Computed values

## NH2 adsorbed on Rh(111) with an Cl precoverage of 7.0 nm⁻², cell cross-section 1.01 nm^2
rev-vdW-DF2 results
shortest bond from adsorbate N to surface Rh: 2.01 Å
N-H bond length within the adsorbate: 1.03 Å